PET-OMat-S (machine-learned potential) gives orthorhombic HfTiN (space group Pmn2_1) an average volume per atom of 14.0 Å³/atom.
HSE06@PBE gives a sheet of BiSbTe3 an electron affinity of 4.07 eV.